Computed values

At the DFT-PBE level, the (100) surface of Pt2GeSi [Pmn21] (3.7 Å film) shows a specific surface energy of 0.84 J/m².
According to PET-OMat-S (machine-learned potential), the NaCoF₄(010) surface [#65] (14.2 Å thick film) has a specific surface energy of 0.16 J/m².